Computed values

the reaction CH3CH2I* → CH3CHI* + H* on Mo(110) precovered with 2.3 acac per nm², 1.75 nm² cell, acac: acetylacetonate; harmonic transition-state theory on optB88-vdW//rev-vdW-DF2 (remark: the same calculation in rev-vdW-DF2 missed its lab check on clean surfaces' barriers; the layer has a lower arrangement that the search missed); log10 of the forward rate constant in s⁻¹ (200 °C) 1.9; log10 of the forward rate constant in s⁻¹ (300 °C) 3.6; log10 of the forward rate constant in s⁻¹ (400 °C) 4.9
decomposition of surface-bound CH3CH2I to surface-bound CH2CH2I and H on Rh(111) with 6.0 coadsorbed Cl atoms per nm², simulation cell of 1.01 nm² in the surface plane; harmonic transition-state theory on rev-vdW-DF2 (remark: this method missed its lab check on clean surfaces' barriers); log10 of the forward rate constant in s⁻¹ (200 °C) 1.1; log10 of the forward rate constant in s⁻¹ (300 °C) 3.0; log10 of the forward rate constant in s⁻¹ (400 °C) 4.3; log10 of the backward rate constant in s⁻¹ (300 °C, per site at unit coverages) 8.8
the reaction Ti(CH3)Cl3* → Ti(CH3)Cl2* + Cl* on Al-terminated Al3Ti(110) precovered with 7.1 CH3 per nm², 1.4 nm² cell; harmonic transition-state theory on r²SCAN+rVV10//rev-vdW-DF2 (remark: the same calculation in rev-vdW-DF2 missed its lab check on clean surfaces' barriers; an adsorbed state may be short-lived; the layer has a lower arrangement that the search missed; the surface itself rearranges; the layer rearranges into a higher form than its reference, and a lower one may exist; the search may have missed a lower arrangement of the layer; the layer is metastable; a lower path may have been missed; only an estimate, as no saddle converged; may be too fast, as any rise to the separated fragments isn't counted); log10 of the forward rate constant in s⁻¹ (200 °C) -6.2; log10 of the forward rate constant in s⁻¹ (300 °C) -3.2; log10 of the forward rate constant in s⁻¹ (400 °C) -1.0
reaction Hf(N(CH3)2)4(NH)* → Hf(HN(CH3)2)(N(CH3)2)3N* on Hf/N-terminated HfN(100); harmonic transition-state theory on optB88-vdW//rev-vdW-DF2 (remark: the same calculation in rev-vdW-DF2 missed its lab check on barriers); log10 of the forward rate constant in s⁻¹ (200 °C) -4.5; log10 of the forward rate constant in s⁻¹ (300 °C) -1.6; log10 of the forward rate constant in s⁻¹ (400 °C) 0.4; log10 of the backward rate constant in s⁻¹ (300 °C) 5.6
reaction cyclo[C(CH2CH3)CH2CH2CHCH]* → EtCpH* + H* on Al-terminated Ni2Al3(10-11), EtCpH: 1-ethylcyclopentadiene; harmonic transition-state theory on rev-vdW-DF2 (remark: this method missed its lab check on barriers); log10 of the forward rate constant in s⁻¹ (200 °C) 2.8; log10 of the forward rate constant in s⁻¹ (300 °C) 4.6; log10 of the forward rate constant in s⁻¹ (400 °C) 5.9; log10 of the backward rate constant in s⁻¹ (300 °C, per site at unit coverages) 3.5
AlCl2I* → AlClI* + Cl* step on the (001) face of Al/Cu-terminated η2-CuAl, indexed with b < c < a; harmonic transition-state theory on RPBE//rev-vdW-DF2 (remark: the saddle is mainly another motion than the bond's breaking); log10 of the forward rate constant in s⁻¹ (200 °C) 8.9; log10 of the forward rate constant in s⁻¹ (300 °C) 9.7; log10 of the forward rate constant in s⁻¹ (400 °C) 10.3; log10 of the backward rate constant in s⁻¹ (300 °C, per site at unit coverages) 10.2; log10 of the reaction probability per collision from the gas (300 °C) 0.0
the reaction SiHCl3* → SiHCl2* + Cl* on Si-terminated MnP-type RhSi(011) (axes b < a < c) precovered with 12.6 Si per nm², 1.58 nm² cell; harmonic transition-state theory on r²SCAN+rVV10//rev-vdW-DF2 (remark: the same calculation in rev-vdW-DF2 missed its lab check on clean surfaces' barriers; the search may have missed a lower arrangement of the layer; the saddle is mainly another motion than the bond's breaking); log10 of the forward rate constant in s⁻¹ (200 °C) 7.2; log10 of the forward rate constant in s⁻¹ (300 °C) 8.1; log10 of the forward rate constant in s⁻¹ (400 °C) 8.7; log10 of the reaction probability per collision from the gas (300 °C) -4.2
MeCpH → MeCp + H step on Ir(100), all species adsorbed, MeCpH: 1-methylcyclopentadiene; harmonic transition-state theory on rev-vdW-DF2 (remark: this method missed its lab check on barriers); log10 of the forward rate constant in s⁻¹ (200 °C) 11.1; log10 of the forward rate constant in s⁻¹ (300 °C) 11.6; log10 of the forward rate constant in s⁻¹ (400 °C) 11.9; log10 of the backward rate constant in s⁻¹ (300 °C, per site at unit coverages) 3.6; log10 of the reaction probability per collision from the gas (300 °C) 0.0
transfer of one chlorine atom from SiH3Cl* to the surface, leaving SiH3*, on NiSi(111) (Ni/Si-terminated, 1.7 preadsorbed CH2CHCH2/nm²), simulation cell of 1.16 nm² in the surface plane; harmonic transition-state theory on RPBE//rev-vdW-DF2 (remark: the reactant is unbound in this method, so this means little); log10 of the forward rate constant in s⁻¹ (200 °C) 9.2; log10 of the forward rate constant in s⁻¹ (300 °C) 9.7; log10 of the forward rate constant in s⁻¹ (400 °C) 10.0
the reaction SiHCl3* → SiHCl2* + Cl* on Si-terminated Mo3Si(110) precovered with 14.8 F per nm², 1.35 nm² cell; harmonic transition-state theory on rev-vdW-DF2 (remark: this method missed its lab check on clean surfaces' barriers; the surface itself rearranges; the layer rearranges into a lower form than its reference; the layer has a lower arrangement that the search missed; the barrier may be too high, as the path starts above the reactants' lowest state; counts from the reactant's rearranged layer; the top may be too high, as its layer is in a higher form than the reactant's; may include a further rebuilding of the surface; a lower path may have been missed); log10 of the forward rate constant in s⁻¹ (200 °C) -25.6; log10 of the forward rate constant in s⁻¹ (300 °C) -19.2; log10 of the forward rate constant in s⁻¹ (400 °C) -14.7
reaction Mo((CH3)3CN)(N(CH3)2)2* → Mo(N(CH3)2)2* + (CH3)3CN* on Mo/Si-terminated tetragonal MoSi2(110); harmonic transition-state theory on optB88-vdW//rev-vdW-DF2 (remark: the same calculation in rev-vdW-DF2 missed its lab check on barriers); log10 of the forward rate constant in s⁻¹ (200 °C) 1.5; log10 of the forward rate constant in s⁻¹ (300 °C) 3.6; log10 of the forward rate constant in s⁻¹ (400 °C) 5.0; log10 of the backward rate constant in s⁻¹ (300 °C, per site at unit coverages) -2.8
the reaction Ti(N(CH3)2)3(Cp)* + H* → Ti(N(CH3)2)3* + CpH* on Si-terminated TiSi(210) (axes b < c < a); harmonic transition-state theory on r²SCAN+rVV10//rev-vdW-DF2 (remark: the same calculation in rev-vdW-DF2 missed its lab check on barriers; the path may rise further; a lower path, on which other bonds change too, may exist; an H atom lies under the surface at this top, so a lower path may exist; only an estimate, as no saddle converged); log10 of the forward rate constant in s⁻¹ (200 °C, per site at unit coverages) 3.5; log10 of the forward rate constant in s⁻¹ (300 °C, per site at unit coverages) 5.4; log10 of the forward rate constant in s⁻¹ (400 °C, per site at unit coverages) 6.7; log10 of the backward rate constant in s⁻¹ (300 °C, per site at unit coverages) -0.3